formula, symmetry, method, result
WZrC₂, "P6̄, hexagonal", HSE03, calculated band gap 0.0 eV
Nb₃Mo₃AgAl, "Pmm2, orthorhombic", HISS, density of states within about 0.2 eV of the Fermi level 0.808 states/eV per atom